We ran HSE on silicon replacing yttrium (SiY) in C-type O₃Y₂ (charge +2, spin 1/2, on the Y site with 6 O at a mean 2.28 Å, about C1 symmetry, nucleus: Y with 6 O at 2.21 to 2.48 Å, 2.23 Å from the atom with the most spin) (remark: the isotropic part lacks core polarization) and found that its isotropic hyperfine constant a of yttrium-89 is 8.55 MHz and its Y-89 axial HFCC b (A∥ = a_iso + 2b) is 0.18 MHz.

When the yttrium-carbon pair (YAl–CO) in α-Al₂O₃ in R3̄c (charge -1, spin 1/2, about C1 symmetry, nucleus: Y with 5 O at 2.07 to 2.29 Å and 1 C at 2.20 Å, part of the defect, 2.2 Å from the atom with the most spin) is calculated with PBEsol on HSE06 geometries (remark: the isotropic part lacks core polarization), the isotropic hyperfine constant a of yttrium-89 is -87.9 MHz and the Y-89 axial HFCC b (A∥ = a_iso + 2b) is -11.4 MHz.